Zr3S2Se2Te2 (P3m1)
functional: rVV10
density of states within about 0.2 eV of the Fermi level: 0.253 states/eV per atom
shear modulus (Hill average): 19.62 GPa
Young's modulus (Hill average): 49.14 GPa
elastic constant C11: 91.32 GPa
elastic constant C12: 21.36 GPa
elastic constant C13: 13.15 GPa

rhombohedral Al5P3Sb2 (R3m, No. 160)
functional: PET-OMAD-S (machine-learned potential)
volume: 24 Å³/atom

monoclinic Zn2Hg2Se3Te (C2, No. 5)
functional: Stillinger-Weber (force field)
lowest optical phonon at the zone centre (negative if imaginary): 69.23 cm⁻¹

monoclinic Te2As2Se (C2/m, No. 12)
functional: evGW0@PBEsol
computed band gap: 0.7 eV
measured: Te2As2Se (amorphous): optical gap 1.2 eV (absorption gap extrapolated to 0 K)

tetragonal Ga2MgTe4 (P-42m, No. 111)
functional: SOGGA
volume: 31 Å³/atom

RbBiSTe (R3m)
functional: DFT-HSE06
computed band gap: 1.9 eV

trigonal SnHf2S4Se2 (P3m1, No. 156)
functional: HSE06+D3(BJ)
computed band gap: 1.2 eV

ZrTe (P4/nmm), +2.4% biaxial strain in the (001) plane
functional: r2SCAN+D3(BJ)
remark: doubtful
lattice constant c: 6.878 Å

monoclinic wolframite-type copper tungstate (P2/c, No. 13), +2% (010) biaxial strain
functional: DFT-PBEsol
remark: not the ground state
net magnetic moment: 0.2 μB/atom

orthorhombic In2TeS (Pmn21, No. 31), uniaxial strain ∥ [001]: +2%, transverse dimensions constant
functional: mTASK
computed band gap: 1.9 eV

hexagonal Ag2Nb (P6/mmm, No. 191), 12 GPa
functional: DFT-r2SCAN
density of states within about 0.2 eV of the Fermi level: 0.263 states/eV per atom
mean Fermi velocity: 5.856 10⁵ m/s

orthorhombic HfTa2C3 (Immm, No. 71)
functional: DFT-HSE06
computed band gap: 0.0 eV